{"formula": "H-covered GaP(001)-2×2", "case": "neutral Bi atom on P's site, one H on each dimer, 1.18 nm² cell", "xc": "ωB97M-V//r2SCAN+rVV10", "remark": "r2SCAN+rVV10 missed its lab check; includes a rearrangement of the surface", "segregation energy from the ninth atomic layer to the top atomic layer (a covered site) (negative if favourable) [eV]": -0.36}